LaAu4Al4 (space group #137) was studied in DFT (r2SCAN), where its V_zz(Au) equals -14.9 ×10²¹ V/m² and its η_Q(Au) equals 0.46. O on F's site in BaSF (space group C2/m) (in the growth that favours it most) was studied in r2SCAN with HSE06 band edges (remark: further charges may be stable), where its formation energy with the Fermi level at midgap equals 0.90 eV. Within DFT (r2SCAN), Ta3Nb6Pt (space group P21/m) is found to have a V_zz(Pt) of 8.17 ×10²¹ V/m² and a η_Q(Pt) of 0.45. Within DFT (r2SCAN), VNiRh2 (space group #123) is found to have a Curie point of 141 K, a magnetic transition temperature from mean-field theory (MFT) of 149 K, a Curie–Weiss temperature of 149 K and a total magnon bandwidth W_mag of 221 meV.